Calculated properties

With r2SCAN, we obtain for Cu5Au6Ga (No. 10) a shear modulus of 25.9 GPa, a Young's modulus of 73.5 GPa, a Poisson ratio of 0.42, a density of 14.7 g/cm³, a hydrostatic bulk modulus of 152 GPa and a universal anisotropy index of 5.3.
With r2SCAN, we obtain for NdPdSb (P63/mmc) a bulk modulus of 90 GPa.
With r2SCAN+rVV10, we obtain for 121Sb Mössbauer spectroscopy of CoSb2F8 (No. 12) an isomer shift against InSb (Sb) of -6.21 mm/s, a quadrupole coupling (Sb) of 15.82 mm/s, a field gradient Vzz (Sb) of -36.1 ×10²¹ V/m² and a field gradient's asymmetry (Sb) of 0.42.
With r2SCAN, we obtain for BaY4Al5 (P4/mmm) a calculated band gap of 0.0 eV.
Calculations on Cm(SO4)Cl (No. 14) with r2SCAN yield an energy above hull of 0.0 meV/atom, a cohesive energy of 5.08 eV/atom, a density of 6.07 g/cm³, a net moment of 0.00 μB per formula unit and a formation energy with spin-orbit coupling of -2.296 eV/atom.
With r2SCAN+U, we obtain for Li4MnNbW2O12 (No. 1) a largest spin moment within a sphere of 3.33 μB.
With r2SCAN, we obtain for Zr3TcHg2 (No. 123) an electrons per atom (filled shells, Zr 4d) of 3.2, a band centre from the Fermi level (filled shells, Zr 4d) of -1.91 eV, an electrons per atom (filled shells, Tc 4d) of 6.2, a band centre from the Fermi level (filled shells, Tc 4d) of -2.20 eV, an electrons per atom (filled shells, Hg 5d) of 9.8 and a band centre from the Fermi level (filled shells, Hg 5d) of -7.78 eV.
With r2SCAN, we obtain for CaAuF6 (No. 2) a shear modulus of 20.7 GPa, a Young's modulus of 53.2 GPa, a Poisson ratio of 0.28, a density of 5.18 g/cm³, a hydrostatic bulk modulus of 36.9 GPa and a universal anisotropy index of 5.8.